First-principles data

r²SCAN run on TiCuGa in P6_3/mmc (remark: the magnetic order is undecided) finished: maximum magnetic moment on an individual atom = 0.55 μB, saturation magnetic polarisation Js = 0.00 T, magnitude of the spin polarization at the Fermi level = 0.0 %, lowest energy among non-FM spin configurations, referenced to FM = -4 meV per magnetic atom
r²SCAN run on CuF3 (copper(III) fluoride) in R-3c finished: maximum magnetic moment on an individual atom = 1.13 μB, saturation magnetic polarisation Js = 0.00 T, lowest energy among non-FM spin configurations, referenced to FM = -156 meV per magnetic atom
r²SCAN+rVV10 run on La3BN in P3m1 (remark: the magnetic order is undecided) finished: maximum magnetic moment on an individual atom = 0.44 μB, saturation magnetic polarisation Js = 0.00 T, magnitude of the spin polarization at the Fermi level = 0.0 %, lowest energy among non-FM spin configurations, referenced to FM = -1 meV per magnetic atom
r²SCAN run on ScFePtGa7 in I4mm finished: maximum magnetic moment on an individual atom = 2.18 μB, saturation magnetic polarisation Js = 0.00 T, magnitude of the spin polarization at the Fermi level = 0.0 %, lowest energy among non-FM spin configurations, referenced to FM = -25 meV per magnetic atom
r²SCAN run on Ra2IrH4 in P4_2/mnm finished: maximum magnetic moment on an individual atom = 0.06 μB, saturation magnetic polarisation Js = 0.08 T, magnitude of the spin polarization at the Fermi level = 28 %
r²SCAN run on CaTc2Si2 in I4/mmm finished: maximum magnetic moment on an individual atom = 0.70 μB, saturation magnetic polarisation Js = 0.00 T, magnitude of the spin polarization at the Fermi level = 0.0 %, lowest energy among non-FM spin configurations, referenced to FM = -6.4 meV per magnetic atom
r²SCAN run on K2Ra in P6_3/mmc finished: maximum magnetic moment on an individual atom = 0.06 μB, saturation magnetic polarisation Js = 0.01 T, magnitude of the spin polarization at the Fermi level = 22 %
r²SCAN run on MnPd2Zn in I4/mmm finished: maximum magnetic moment on an individual atom = 4.10 μB, saturation magnetic polarisation Js = 0.00 T, magnitude of the spin polarization at the Fermi level = 0.0 %, lowest energy among non-FM spin configurations, referenced to FM = -65 meV per magnetic atom
r²SCAN run on Ba2TiNbO5S in P4mm finished: maximum magnetic moment on an individual atom = 0.29 μB, saturation magnetic polarisation Js = 0.00 T, magnitude of the spin polarization at the Fermi level = 0.0 %, lowest energy among non-FM spin configurations, referenced to FM = -9 meV per magnetic atom
r²SCAN run on MgMn2Bi2 in P-3m1 finished: maximum magnetic moment on an individual atom = 4.32 μB, saturation magnetic polarisation Js = 0.00 T, lowest energy among non-FM spin configurations, referenced to FM = -194 meV per magnetic atom
GGA-PBEsol run on LaReH9 in P-6m2 (remark: the magnetic order is undecided) finished: maximum magnetic moment on an individual atom = 0.09 μB, saturation magnetic polarisation Js = 0.07 T, magnitude of the spin polarization at the Fermi level = 7 %
r²SCAN run on MnPtAl2 in I4/mmm finished: maximum magnetic moment on an individual atom = 3.31 μB, saturation magnetic polarisation Js = 0.00 T, magnitude of the spin polarization at the Fermi level = 0.0 %, lowest energy among non-FM spin configurations, referenced to FM = -239 meV per magnetic atom
r²SCAN run on ZrFeSi in Pnma finished: maximum magnetic moment on an individual atom = 2.35 μB, saturation magnetic polarisation Js = 0.51 T, magnitude of the spin polarization at the Fermi level = 45 %, lowest energy among non-FM spin configurations, referenced to FM = 26 meV per magnetic atom
r²SCAN+rVV10 run on Ti3TlN in Pm-3m finished: maximum magnetic moment on an individual atom = 0.46 μB, saturation magnetic polarisation Js = 0.00 T, magnitude of the spin polarization at the Fermi level = 0.0 %, lowest energy among non-FM spin configurations, referenced to FM = -13.5 meV per magnetic atom
r²SCAN run on ScFeZnGa4 in P4/mmm finished: maximum magnetic moment on an individual atom = 2.19 μB, saturation magnetic polarisation Js = 0.00 T, magnitude of the spin polarization at the Fermi level = 0.0 %, lowest energy among non-FM spin configurations, referenced to FM = -147.1 meV per magnetic atom
r²SCAN run on MnCrS2 in Pmmn finished: maximum magnetic moment on an individual atom = 4.29 μB, saturation magnetic polarisation Js = 0.00 T, magnitude of the spin polarization at the Fermi level = 0.0 %, lowest energy among non-FM spin configurations, referenced to FM = -37 meV per magnetic atom